Simulation summary

Q: What does r²SCAN+rVV10 give for orthorhombic K4O5S [Cmc2_1, #36]?
A: The magnetization M is 0.0 μ_B/atom.